Simulation summary

Within RPBE, CuPt-ordered InGaSb2 is found to have a computed HOMO-LUMO energy gap ΔEHL of 0.000 eV.
Within DFT-PBEsol, the (100) surface of intermetallic Hf2Ta3 in C2/m (20.7 Å thick) is found to have a work function φ of 3.43 eV.
Within DFT-PBEsol, the (10-10) surface of Ga3PAs2 in P63mc (6.8 Å thick) is found to have an electron affinity (EA) of 3.95 eV.
Within RPBE, the (110) surface of intermetallic FeRu in P4/mmm (5.4 Å thick) (remark: doubtful: it includes the strain energy of another functional's geometry) is found to have a γ_surf of 2.78 J/m².
intermetallic Mg6HgSn in P4/mmm was studied in DFT-r2SCAN, where its electronic DOS in a window of about ±0.4 eV centered on the Fermi energy equals 0.366 states/eV per atom.
In2Al2SiO8 in C2/m was studied in PBE+D3, where its atomic volume equals 11.2 Å^3/atom.
Y2TaNbO8 in C2 was studied in DFT-PBE, where its static dielectric constant κ equals 21.4.
The (100) surface of indium gallium antimonide InGa2Sb3 in I-4m2 (6.6 Å thick) was studied in DFT (LDA), where its γ_surf equals 0.62 J/m².
Within DFT-PBEsol, the aluminum gallium phosphide Al3GaP4 in P-43m is found to have an atomic volume of 20.6 Å^3/atom.
Within rev-vdW-DF2, the point defect Sb_Te (site 3 of 3) in Mo2STe3 in P3m1 (doped with 8.33% antimony) (remark: doubtful: the moment doesn't fit the electron count, so bands are partly filled on this k-mesh) is found to have a total spin magnetic moment of the cell of 0.588 μB and a maximum spin magnetic moment on a single atom of 0.065 μB.
Within DFT-PBE, In2SiGeO7 in Cm (remark: doubtful) is found to have a harmonic average of the effective mass of holes over crystal directions of 1.694 m0.
The (001) surface of beta-SnF2 in P212121 (8.2 Å film) was studied in PET-MAD-S 1.6 (machine-learned potential), where its γ_surf equals 0.09 J/m².